{"compound": "ScMoAl2", "space_group": "No. 71", "method": "r2SCAN", "imaginary part of the interband dielectric function at 3 eV": 21, "imaginary part of the interband dielectric function at 5 eV": 8.4}
{"compound": "Cu2MgGaS4", "space_group": "No. 121", "method": "HSE06", "calculated band gap [eV]": 0.0}
{"compound": "PdIn2", "space_group": "No. 225", "method": "r2SCAN", "abs. cross section per particle volume (small sphere in water, 400–700 nm) [μm²/μm³]": 19, "abs. cross section per particle volume (small sphere in water, 700–1350 nm) [μm²/μm³]": 2.2}
{"compound": "Sr2ZnIn3", "space_group": "No. 8", "method": "r2SCAN", "number of 3d electrons per zinc atom in filled states": 10, "mean energy of the filled zinc 3d states measured from the Fermi level [eV]": -7.27, "number of 5s electrons per indium atom in filled states": 1.3, "mean energy of the filled indium 5s states measured from the Fermi level [eV]": -5.57, "number of 5p electrons per indium atom in filled states": 2.8, "mean energy of the filled indium 5p states measured from the Fermi level [eV]": -2.07}